DFT results

Q: What does PBEsol on HSE06 geometries give for antimony incorporated on the aluminum sublattice in corundum (Al2O3) (charge +1, spin 1/2, about C3 symmetry, nucleus: O with 4 Al at 1.84 to 2.00 Å, 4.2 Å from the atom with the most spin, mean of 3 alike) (remark: this charge is never the stable one)?
A: The isotropic ¹⁷O hyperfine coupling a is -6.78 MHz, the axial ¹⁷O hyperfine coupling b (A∥ = a + 2b) is -1.42 MHz and the net spin on the atom (in its Voronoi cell) is 0.009 electrons.

Task: estimate the DD-PBE0 on HSE06 geometries result for a vacancy of B next to a vacancy of N in h-BN (P63/mmc) (at the measured lattice, charge -1, spin 1/2, about C2v symmetry, nucleus: B with 3 N at 1.43 to 1.45 Å, 3.78 Å from the atom with the most spin, mean of 2 alike).
Answer: isotropic ¹¹B hyperfine coupling a 1.80 MHz, axial ¹¹B hyperfine coupling b (A∥ = a + 2b) 0.51 MHz, quadrupole coupling eQVzz/h of ¹¹B 3.71 MHz and net spin on the atom (in its Voronoi cell) 0.001 electrons

Task: estimate the r2SCAN ΔSCF on r2SCAN+rVV10 geometries result for an F atom (bonded to 3 Ru of the surface) of reacted XeF2 (split into Xe (with no bond to the surface), F (on Ru) and HF (with H from the slab, with no bond to the surface)) on Ru(0001), with a full layer of H in fcc hollows (coverage 0.99 per nm²) (remark: not checked against measurements; other products may be lower).
Answer: core-level F 1s binding-energy shift (relative to F bonded to Xe in gaseous XeF2, after adding the adsorbate-free surface's work function) -3.39 eV, initial-state part of the F 1s shift (relative to F bonded to Xe in gaseous XeF2, after adding the adsorbate-free surface's work function) -0.01 eV and final-state (screening) part of the F 1s shift (relative to F bonded to Xe in gaseous XeF2, after adding the adsorbate-free surface's work function) -3.38 eV

Task: estimate the PBEsol result for HfO2 with the monoclinic P21/c crystal structure (clamped to the polar phase's (101) plane at -1% biaxial strain, in its own lowest orientation) (remark: not checked against measurements; the monoclinic phase is strongly distorted).
Answer: calculated band gap 4.56 eV

Q: What does PBEsol + Boltzmann transport give for Si/Ti-terminated FeB-type TiSi(001) with a flat, clean surface (cut with its top layer 1.13 Å above the next (Si/Ti) layer, primitive surface cell) (remark: the same calculation in r2SCAN missed its lab check on pure metals)?
A: The diffuseness 1 - p of electron scattering (share of drift momentum lost, 0 if specular) is 0.246, the added resistivity times thickness per surface of a thick film (averaged over current directions) is 12.62 μΩ cm nm, the added resistivity times thickness per surface of a thick film (current along [010]) is 13.90 μΩ cm nm, the added resistivity times thickness per surface of a thick film (current along [100]) is 11.38 μΩ cm nm, the diffuseness 1 - p of electron scattering (share of drift momentum lost, 0 if specular) (before relaxation) is 0.228 and the added resistivity times thickness per surface of a thick film (if it were fully diffuse) is 51.36 μΩ cm nm.

Q: What does r2SCAN give for an O atom (bonded to 1 In and 3 Zn; 3.06 Å from the defect) at interstitial H (charge +1; as a hydroxyl; nearest metals Zn at 2.5 Å, Zn at 2.5 Å, Zn at 2.6 Å, Zn at 2.7 Å and Zn at 2.8 Å) in amorphous ternary oxide containing indium and zinc in a mole ratio of 1 to 5 (remark: such values missed their lab check; a learned potential made the glass; includes a lasting rearrangement of the glass; the sign means little, as η is near 1)?
A: The quadrupole coupling C_Q of ¹⁷O is 3.15 MHz and the field-gradient asymmetry η is 0.99.

Q: What does r2SCAN give for monoclinic (P21/c) HfO2 with Ba on 3.12% of the cation sites and compensating vacancies on 1.56% of the O sites (clamped to the polar phase's (111) plane at +1% biaxial strain, in its own lowest orientation, one quasi-random Hf31BaO63 cell) (remark: not checked against measurements)?
A: The mean static permittivity (at fixed strain) is 18.9, the static permittivity normal to the film (at fixed strain, with its long axis at about 55° to the film's normal, its twofold axis at about 55° to the film's normal and the normal within its obtuse angle) is 20.8, the mean optical permittivity is 4.69, the lowest principal static permittivity (at fixed strain) is 16.0, the middle principal static permittivity (at fixed strain) is 19.7 and the highest principal static permittivity (at fixed strain) is 20.9.

Q: What does rev-vdW-DF2 give for the reaction SiBr2Cl2* → SiBr2Cl* + Cl* on Si/Ti-terminated C54-TiSi2(131) (axes a < b < c) (remark: it probably has a faster way to split)?
A: The Cl-Si distance in the transition state (breaking bond) is 2.22 Å, the magnitude of the transition state's imaginary frequency (rigid slab) is 94 cm-1, the net Bader charge on the adsorbate in the transition state is -0.41 e and the zero-point correction to the forward barrier is -0.03 eV.

Q: What does r2SCAN give for monoclinic P21/c ZrO2 with 6.25% cation-site Co doping and 3.12% of O sites vacant for charge compensation (stress-free, one quasi-random Zr30Co2O62 cell)?
A: The mean static permittivity (at fixed strain) is 19.6, the lowest principal static permittivity (at fixed strain) is 16.5, the middle principal static permittivity (at fixed strain) is 20.6 and the highest principal static permittivity (at fixed strain) is 21.6.

Q: What does r2SCAN+rVV10 give for Ca-doped antipolar orthorhombic Pbca Hf0.5Zr0.5O2 with 3.12% Ca on the cation sites and 1.56% charge-compensating O vacancies on the O sites (stress-free, one quasi-random Zr16Hf15CaO63 cell) (remark: not checked against measurements)?
A: The energy relative to the polar Pca21 phase is -14.7 meV per formula unit.

Q: What does r2SCAN give for Si on Ga's site in CuAu-I ordered InGaAs2 (P-4m2) (an ordered alloy, in its lowest form at each charge) (remark: not checked against measurements)?
A: The relaxation volume (charge +1, Fermi level at the valence band top) is -1.7 Å³, the relaxation volume (charge +1, Fermi level at the conduction band bottom) is 13.6 Å³, the slope of the formation energy with tensile biaxial strain in the (001) plane (charge +1, Fermi level at the valence band top) is -20 meV/% and the slope of the formation energy with tensile strain under uniaxial stress along [100] of the tetragonal cell (charge +1, Fermi level at the valence band top) is -10 meV/%.

Q: What does r2SCAN+rVV10 give for one HCl molecule in Si27C18O45H54 supercell representing low-k OSG (SiCOH) with 2 terminal methyls per 3 Si (at one cell's bottleneck, centred 1.96 Å from the nearest atom of the undisturbed glass, closest contact H to O 1.91 Å) (remark: the glass is a bond-switching model; a lower path may be missing)?
A: The length of the hop over the barrier is 1.3 Å, the largest net move of an atom of the glass in the hop over the barrier is 1.7 Å, the barrier of that single hop from its shallower side (at coarser settings) is 0.02 eV and the barrier of that single hop from its deeper side (at coarser settings) is 0.12 eV.

Task: estimate the r2SCAN (VASP) result for Si on C's site at the triple Shockley stacking fault (5,3) on (0001) in SiC (P63mc) (4H polytype, Zhdanov numbers counted towards the Si face, charge 0) (remark: not checked against measurements).
Answer: segregation energy (on the site nearest the fault plane, negative if bound, from the bulk's cubic site) 0.006 eV

Q: What does transition-state theory on r2SCAN+rVV10 give for tricarbonyl(trimethylenemethane)ruthenium adsorbed on a full inhibitor layer of bis(dimethylamino)dimethylsilane (bound by SiMe2(NMe2)2 + H* → SiC4H12N* + C2H7N; 2.3 per nm²), less one molecule per cell, on hydroxylated monoclinic ZrO2(-111), with 4.5 bridging OH per nm² (1.33 nm² cell) (remark: not checked against measurements; with estimated vibrations)?
A: The Arrhenius activation energy of molecular desorption (250 °C) is 0.98 eV, the log10 of the prefactor of molecular desorption in s⁻¹ (250 °C) is 17.2, the log10 of the rate constant of molecular desorption in s⁻¹ (150 °C) is 5.6, the log10 of the rate constant of molecular desorption in s⁻¹ (250 °C) is 7.8 and the log10 of the rate constant of molecular desorption in s⁻¹ (350 °C) is 9.3.

Q: What does rev-vdW-DF2 give for the transition state for diffusion of H into the Si-terminated tetragonal MoSi2(112) surface (1.2 H atoms/nm², between its most stable site up to 2.15 Å deep and that 2.15 to 4.3 Å deep)?
A: The largest displacement of a host atom is 0.20 Å and the strain energy of the host lattice is 0.34 eV.

Task: estimate the DD-PBE0 on HSE06 geometries result for substitutional germanium next to a native silicon interstitial in c-Si (charge +1, spin 1/2, about Cs symmetry, nucleus: Si with 4 Si at 2.35 to 2.37 Å, 4.48 Å from the atom with the most spin, mean of 2 alike) (remark: this charge is never the stable one).
Answer: net spin on the atom (in its Voronoi cell) 0.024 electrons

Task: estimate the transition-state theory on HSE06-D3(BJ)//r2SCAN+rVV10 with a CCSD(T) cluster correction result for the etch step (*O)3SiF + CF4(g) → (*O)2SiF2 + *OCF3 (CF4 breaking the Si-O back bond) on α-cristobalite SiO2(101) with a surface fluorine density of 4.9 nm⁻² (1.63 nm² cell) (remark: r2SCAN+rVV10 missed its lab check on barriers).
Answer: log10 of the rate of crossing the barrier in s⁻¹ (from the gas at 1 Torr, per free site, 25 °C) -60.9, log10 of the rate of crossing the barrier in s⁻¹ (from the gas at 1 Torr, per free site, 250 °C) -33.7, log10 of the rate of crossing the barrier in s⁻¹ (from the gas at 1 Torr, per free site, 600 °C) -19.1, log10 of the rate constant of crossing the barrier in s⁻¹ (from the adsorbed state, 25 °C) -53.0 and log10 of the rate constant of crossing the barrier in s⁻¹ (from the adsorbed state, 250 °C) -25.2

Task: estimate the a collision-limit estimate on ωB97M-V//PBE0-D3(BJ) result for the gas-phase reaction TaCl4(Me-amd) → TaCl3(Me-amd) + Cl (Me-amd: N,N'-dimethylacetamidinato) (remark: not checked against measurements).
Answer: log10 of an upper bound on the high-pressure rate constant in s⁻¹ (200 °C) -23.4, log10 of an upper bound on the high-pressure rate constant in s⁻¹ (300 °C) -16.3 and log10 of an upper bound on the high-pressure rate constant in s⁻¹ (400 °C) -11.3

Q: What does r2SCAN give for a Ga atom (with a share of the trapped electrons; neighbours O at 1.85, 1.93 and 1.98 Å; nearest metal Ga at 2.41 Å; 4.66 Å from the defect) at interstitial H (charge -1; as a hydroxyl; nearest metals Ga at 2.4 Å, Zn at 2.5 Å, Zn at 2.5 Å, In at 2.5 Å and Zn at 2.6 Å) in amorphous In-Ga-Zn oxide (In:Ga:Zn = 2:1:3) (remark: a learned potential made the glass; it may ionize in a larger cell; metals trap two of the electrons, and in HSE06 such forms are almost never as stable as charge +1; includes a lasting rearrangement of the glass)?
A: The gain of s electrons in the atom's sphere (relative to the same atom without the defect) is 0.16.

Q: What does ωB97X-D3(BJ) give for the gas-phase oxidative addition RhCp(CO) + CH3CH2I → Rh(C2H5)CpI(CO)?
A: The Hirshfeld charge on the Rh in the first reactant is 0.22 e, the C-I distance (reacting bond in the second reactant) is 2.13 Å, the C-I Mayer bond order (reacting bond in the second reactant) is 1.03 and the Hirshfeld charge on the C at the reaction site in the second reactant is -0.08 e.

Task: estimate the vdW-DF2 result for EtNH2 adsorbed on bare Ir(111) (coverage 0.98 per nm², intact) (remark: the same calculation in r2SCAN+rVV10 missed its lab check).
Answer: adsorption energy (negative if bound) -1.15 eV

Task: estimate the detailed balance with unit sticking on optB88-vdW//rev-vdW-DF2 result for (CH3)3CNH2/W(110) (remark: the same calculation in rev-vdW-DF2 missed its lab check on binding energies).
Answer: log10 of the desorption rate constant in s⁻¹ (200 °C) 2.2, log10 of the desorption rate constant in s⁻¹ (300 °C) 4.7 and log10 of the desorption rate constant in s⁻¹ (400 °C) 6.5

Q: What does B2GP-PLYP-D3(BJ)//ωB97X-D3(BJ) give for the gas-phase dissociative electron attachment e⁻ + Bi(NMe2)3 → Bi(NMe2)2 + NMe2⁻ (remark: not checked against measurements)?
A: The thermochemical threshold energy at 0 K is 1.52 eV.

Task: estimate the rev-vdW-DF2 result for Mo(OH)/Mo(110).
Answer: net Bader charge on the adsorbate -0.30 e, work function change on adsorption (one adsorbate per 1.12 nm²) -0.38 eV and highest harmonic wavenumber of the adsorbate 3630 cm-1